Computed values

TiRuIrAl (F-43m), (111) surface
functional: r²SCAN
remark: may be polar
surface energy: 3.16 J/m²

hafnium tin sulfide HfSn₂S₄ (Pnma), (201) surface
functional: r2SCAN+rVV10
surface energy: 0.40 J/m²

Ga-Al compound Ga₂Al₅ (R3̄m)
functional: r²SCAN
volume: 16.3 Å³ per atom

CaAl2Si2 (P-3m1)
functional: r²SCAN
density: 2.37 g/cm³
cohesive energy: 4.08 eV/atom
states at Fermi level: 0.092 per eV per atom

InSbSi2Te6 (R3), temperature: 600, bands: hse06, doping: 19
functional: Boltzmann transport with scattering in proportion to the density of states (r2SCAN's bands fitted to HSE06's, with spin-orbit coupling)
Seebeck coefficient with 10¹⁹ electrons per cm³ at 600 K, with scattering in proportion to the density of states: -335 μV/K
Seebeck coefficient with 10¹⁹ holes per cm³ at 600 K, with scattering in proportion to the density of states: 443 μV/K

Hf-Be-Ga compound HfBeGa₂ (P4/mmm), (211) surface
functional: r²SCAN
work function: 4.16 eV

ordered Na₂Sn₀.₅Ge₀.₅BrCl₃ (Cm)
functional: G0W0@r2SCAN (with r2SCAN's spin-orbit coupling added)
calculated least direct gap by G0W0 with spin-orbit coupling: 3.47 eV
calculated excess of the least direct gap over the band gap by G0W0 with spin-orbit coupling: 0.00 eV

potassium barium copper oxide K₇Ba₅Cu₇O₁₂ (C2/m)
functional: r2SCAN+U
shear modulus: 21 GPa
Young's modulus: 56 GPa

AgTe2 (P-3m1)
functional: rev-vdW-DF2
density: 7.57 g/cm³
energy above competing phases: 22 meV/atom
states at Fermi level: 0.50 per eV per atom

Ir₃Ge₂Te(100) slab (P2₁/m)
functional: r2SCAN+rVV10
surface energy: 0.22 J/m²

PbBrF (P4/nmm)
functional: r2SCAN, of the electrons alone, at long wavelengths
birefringence: 0.219
refractive index: 2.192

hafnon (hafnium orthosilicate), (100) surface
functional: r²SCAN
surface energy: 1.16 J/m²

copper tin oxide Cu₆SnO₈ (Fm3̄m)
functional: r2SCAN+U
formation energy: -0.99 eV per atom

vanadium molybdenum oxide V₂Mo₃O₁₄ (Pmn2₁)
functional: r2SCAN+U
shear modulus: 45 GPa
Young's modulus: 116 GPa

Mg15Ni14O32 (R32)
functional: r2SCAN+U
net magnetic moment: 0.10 μB per atom

copper aluminum tin sulfide Cu₁₃Al₂SnS₁₆ (Pmm2), (021) surface
functional: r²SCAN
surface energy: 0.46 J/m²

magnesium ditelluride (Pnnm)
functional: r2SCAN+rVV10
shear modulus: 20 GPa
Young's modulus: 52 GPa

LaPd4Au7Hg (Imm2)
functional: r²SCAN
shear modulus: 31 GPa
Young's modulus: 85 GPa

BiAsO3 (P21/c)
functional: r²SCAN
electronic permittivity by r2SCAN: 5.03

cesium indium bismuth antimonide Cs₄In₂BiSb₃ (Cmcm), temperature: 300
functional: Boltzmann equation in r2SCAN+rVV10
mean lattice thermal conductivity in r2SCAN with dispersion forces at 300 K: 0.28 W/(m K)
lattice thermal conductivity in its worst direction at 300 K by the Boltzmann equation in r2SCAN: 0.16 W/(m K)
ratio of the best direction's lattice thermal conductivity to the worst's at 300 K by the Boltzmann equation in r2SCAN: 2.64
mean width of the phonons, as a share of their frequency, at 300 K by the Boltzmann equation in r2SCAN: 5.14 %
share of the lattice thermal conductivity that is tunnelling between modes at 300 K by the Boltzmann equation in r2SCAN: 28.98 %

hexagonal perovskite barium nickelate
functional: HSE
formation energy: -1.75 eV per atom

thallium telluride Tl₃Te₄ (I4̄3d)
functional: r2SCAN+rVV10
calculated band gap: 0.00 eV

ZnGaAlGeN₄ (I4̄)
functional: r²SCAN
volume: 11.1 Å³ per atom

La₁₆As₂O₁₆Te₃Se₂ (Immm)
functional: r2SCAN+rVV10
net magnetic moment: 0.00 μB per atom